DFT results

compound; space group; system; theory; result
AlCFe3; Pm-3m, No. 221; with the lattice vectors of Ti3AlC; DFT-PBEsol; "⟨dNN⟩ 2.242 angstrom; mean distance d_avg of the 2 nearest atoms from the Fe site 2.070 angstrom"
NbWTiS6; -; sheet; DFT-PBE; "⟨dNN⟩ 2.439 angstrom; thickness excluding van der Waals radii 3.164 angstrom; unit-cell parameter a 3.277 angstrom; b 17.20 angstrom; mean distance d_avg of the 6 nearest atoms from the Ti site 2.449 angstrom"
MoTe4W; -; atomically thin sheet, +2.4% in-plane biaxial strain; DFT-PBEsol; "⟨dNN⟩ 2.722 angstrom; thickness excluding van der Waals radii 3.549 angstrom; d_min(Te–first shell) 2.721 angstrom; longest Te–neighbour distance in the first coordination sphere 2.725 angstrom"
MgZn7O8; P3m1; -3% biaxial strain in the (0001) plane, other dimensions held; DFT-PBEsol; "⟨dNN⟩ 1.934 angstrom; d_min(Mg–first shell) 1.917 angstrom; longest Mg–neighbour distance in the first coordination sphere 1.935 angstrom"